{"compound": "α-quartz SiO2(0001) with 9.7 F per nm²", "system": "etch step (*O)2SiF2 + HF(g) + H2O(g) → (*O)SiF3 + *OH + H2O(g) (HF breaking the Si-O back bond, with H2O as the proton's relay), 1.44 nm² cell", "method": "r2SCAN+rVV10", "remark": "a state may be no true minimum", "change in perpendicular dipole moment per cell from the starting surface to the end of the step (positive towards the vacuum, any evolved gas removed) [e Å]": 0.09}